Computed values

Crystal  Symmetry  Case  Functional  Remark  Result
wurtzite AlN  P63mc  Pt on Al's site, charge +1, spin 1, about C3v symmetry, nucleus: Al with 4 N at 1.87 to 1.91 Å, 2.99 Å from the atom with the most spin, mean of 3 alike  PBEsol on HSE06 geometries  the sign means little, as η is near 1  ²⁷Al quadrupolar coupling constant -4.53 MHz
theta-aluminium oxide  -  H–H defect pair (H_i–H_i), charge -1, spin 1/2, about C1 symmetry, nucleus: Al with 4 O at 1.76 to 1.83 Å and 1 H at 2.00 Å, 2.0 Å from the atom with the most spin  DD-PBE0 on HSE06 geometries  this charge is never the stable one  ²⁷Al quadrupolar coupling constant 6.04 MHz; integrated spin magnetization in the atom's Voronoi volume 0.032 electrons